DFT results

hafnium zirconium cobalt silicide Hf<sub>2</sub>ZrCo<sub>2</sub>Si<sub>3</sub> [Cmcm, #63]
functional: r²SCAN
resistivity–mean free path product along the worst axis: 31.3 ×10⁻¹⁶ Ω m²
transport spin polarisation: 18 %

Sc<sub>3</sub>PdCu<sub>2</sub>In<sub>3</sub> intermetallic [P-62m, #189]
functional: r²SCAN
shear modulus G: 42.6 GPa
Young's modulus of elasticity: 111 GPa
Poisson ratio (ν): 0.31
density ρ: 6.98 g cm⁻³
B: 94.3 GPa
universal anisotropy index (5G_V/G<sub>R</sub> + K<sub>V</sub>/K<sub>R</sub> − 6): 2.5

C<sub>7</sub>H<sub>12</sub>ClCuN<sub>5</sub>O<sub>6</sub> [P-1, #2]
functional: r2SCAN+rVV10
spin splitting between the valence band edges: 0.22 eV
CBM offset between the two spin channels: 0.24 eV

sodium calcium tantalum selenide Na<sub>3</sub>Ca<sub>2</sub>TaSe<sub>6</sub> [C2/m, #12]
functional: r2SCAN+rVV10 shifted to the HSE06 gap
calculated blueshift of the absorption onset from the bandgap: 0.31 eV
photon energy at which the direct absorption coefficient reaches 10 μm⁻¹: 2.21 eV
α at 589 nm (direct transitions only): 5.2 per μm
η<sub>max</sub> of an ideal 0.5 μm thick solar cell (direct transitions only): 18.7 %

MnIr<sub>4</sub>Ga<sub>3</sub> intermetallic [I4/mmm, #139]
functional: r²SCAN
E<sub>form</sub>: -0.49 eV/atom

tantalum aluminum silicide Ta<sub>6</sub>AlSi [Pm-3, #200]
functional: r²SCAN
partial DOS of Ta 5d states at E<sub>F</sub> per eV and Ta atom: 1.40
partial DOS of Al 3p states at E<sub>F</sub> per eV and Al atom: 0.48
partial DOS of Si 3p states at E<sub>F</sub> per eV and Si atom: 0.26

Hf2ZrIr [Cmcm]
functional: r²SCAN
average Bader volume per Hf atom: 18.6 Å3
average Bader volume per Zr atom: 18.2 Å3
average Bader volume per Ir atom: 27.8 Å3

Ca<sub>5</sub>Pd<sub>2</sub>Ga intermetallic [I4/mcm, #140]
functional: r²SCAN
unscreened plasma energy of the conduction electrons: 2.21 eV
minimum unscreened plasma energy over polarizations: 2.03 eV
lowest volume plasmon energy E<sub>p</sub>: 9.67 eV
negative of the ratio of the real to the imaginary part of the permittivity at 633 nm: 0.70
total solar absorptance of an opaque surface: 38 %
visible light transmission (VLT) through a 10 nm film: 38 %